Simulation summary

When Fe5Sn (P-3m1) is calculated with r2SCAN+rVV10, the average interband ε_2 from 800 to 2500 nm is 32.8, the volume-normalized absorption cross-section of a small spherical particle in water, averaged over λ = 700–1350 nm is 5.3 μm² per μm³ and the volume-normalized absorption cross-section of a small spherical particle in water, averaged over λ = 400–700 nm is 17.1 μm² per μm³. We ran r2SCAN+rVV10 on K3In4Bi4 (I4/mmm) and found that its crystallographic density D_x is 5.82 g/cm^3, its formation energy ΔE_cp relative to the most competing phases is 39 meV atom⁻¹, its cohesive energy (E_coh) is 2.45 eV/atom and its density of states at the Fermi level is 0.26 per eV per atom. When Na3SbO4 (P2/c) is calculated with r2SCAN+rVV10, the G-modulus is 54 GPa and the E is 133 GPa. When YF3 (Pm-3m) is calculated with r2SCAN, the G-modulus is 30 GPa and the E is 80 GPa. When CuNbO3F (P-1) is calculated with r2SCAN+U, the ΔE_f is -2.38 eV/atom. When InWO4 (P-1) is calculated with r2SCAN, the incompressibility is 186 GPa. When huttonite (ThSiO4) is calculated with r2SCAN+rVV10, the ΔE_f is -3.67 eV/atom. As measured, it has a formation enthalpy of -2110.8 kJ/mol (huttonite, 298.15 K). We ran r2SCAN+U on the alpha-quartz BeF2 (01-12) surface (P3121) and found that its specific surface energy is 0.84 J/m^2.